DFT results

With r2SCAN with independent particles and G0W0's gap, we obtain for Mo1 Na1 O6 Ta1 (space group R3) an electronic contribution to the relative permittivity at the independent-particle level of 4.91, an Abbe number V_d of 17.8, a polarization-dependent absorption edge shift of 0.06 eV and an absorption coefficient at 285 nm of 5.96 per μm. With r2SCAN meta-GGA, we obtain for NaLiAs2S4 (space group Pc) a V/N of 21.9 Å3/atom. Calculations on Hf2 Se6 Tl1 (space group Immm) with r2SCAN+rVV10, for the best-conducting or the mean polarisation yield a photon energy at which the imaginary part of the interband dielectric function reaches 1 (highest-conductivity polarization or polarization average) of 1.29 eV and a lowest plasmon energy for the electric field along the most conductive direction or averaged over directions of 18.94 eV. Calculations on BiCuSeCl2 (space group Cmcm) with r2SCAN+D4 yield an E_form of -0.73 eV per atom. Calculations on Cl6 Ge2 K1 Rb1 (space group P21/c) with r2SCAN+rVV10 yield an E_form of -1.55 eV per atom. Calculations on Re2 Ta1 V1 (space group Fm-3m) with r2SCAN meta-GGA yield a net magnetic moment μ of 0.00 μ_B/atom. Calculations on In5 Ir1 Sr1 (space group P4/mmm) with r2SCAN meta-GGA yield a V/N of 24.5 Å3/atom. With HSE06 hybrid DFT, we obtain for fergusonite LuNbO4 (space group C2/c) a computed energy gap of 5.21 eV. With HSE06 hybrid DFT, we obtain for In2 Mg1 Se4 (space group R-3m) a computed energy gap of 1.29 eV. Calculations on monazite-type LaVO4 with r2SCAN meta-GGA yield a density of 5.04 g/cm^3, an energy above the convex hull of competing phases of 10 meV per atom and a crystal binding energy relative to isolated atoms of 6.60 eV per atom. Calculations on In3 Sr5 (space group I4/mcm) with r2SCAN+rVV10 yield a free-carrier plasma frequency along the direction where it is highest of 2.11 eV and a plasma frequency spread Δω_p (max − min) of 0.15 eV. Calculations on Be3PoBr4 (space group P1) with perturbation theory for the dielectric response (r2SCAN) yield a high-frequency dielectric constant ε_∞ used in the polaron model of 4.11.